DFT results

Task: estimate the HSE06 hybrid DFT result for ordered AlP<sub>0.125</sub>As<sub>0.375</sub>Sb<sub>0.5</sub> (No. 160).
Answer: calculated widest gap near the Fermi level 1.126 eV and calculated gap between filled and empty levels 1.126 eV

Task: estimate the DFT-LDA result for Ag1 Ga1 Pd2 (No. 123).
Answer: density of states within about 0.2 eV of the Fermi level 0.298 states/eV per atom and mean Fermi velocity 8.345 10⁵ m/s

Q: What does PET-OMAD-S (machine-learned potential) give for a neutral vacant scandium site (Va<sub>Sc</sub>) in Al1 In1 Sc1 Y1 (No. 216) (32-atom cell, μ<sub>i</sub> = μ<sub>i</sub>(pure element))?
A: The formation energy is 1.71 eV.

Q: What does HSE06 hybrid DFT give for tin at the aluminum position (Sn<sub>Al</sub>) in Al4 Cu1 Pd2 (No. 123) (1 out of 16)?
A: The density of states within about 0.4 eV of the Fermi level is 0.245 states/eV per atom.

Task: estimate the r2SCAN+SOC result for Cu7 Ga1 Pt8 (No. 10) (distant pair).
Answer: density of states within about 0.4 eV of the Fermi level 0.455 states/eV per atom

Task: estimate the r2SCAN meta-GGA result for Bi substituting for Ge (site 2 of 2) in MgSnGe2O6 (R3) (1 in 8).
Answer: lattice constant a 5.128 Å, lattice constant c 17.19 Å, mean distance from the doped site to its 6 nearest neighbours 2.343 Å and change in volume per atom -8.509 %

Task: estimate the HSE06 hybrid DFT result for Ba1 P1 Pt2 (No. 70).
Answer: volume 26.2 Å³/atom

Q: What does N12 give for Ga3 Ge2 Ir1 Sc1 Y2 (No. 38)?
A: The density of states within about 0.4 eV of the Fermi level is 0.307 states/eV per atom.